Simulation summary

C₂₈H₂₄N₂O₄S₄ in P-1 | r2SCAN+D3(BJ) | maximum first-shell bond length around hydrogen 1.095 Å
Nb3Co4Ge4 in Immm | r2SCAN | calculated density 8.836 g cm⁻³ | average nearest-neighbor distance 2.420 Å | unit-cell parameter a 3.762 Å | unit-cell edge length b 6.470 Å | c 12.43 Å | mean distance between the Nb site and its first-shell neighbors 2.748 Å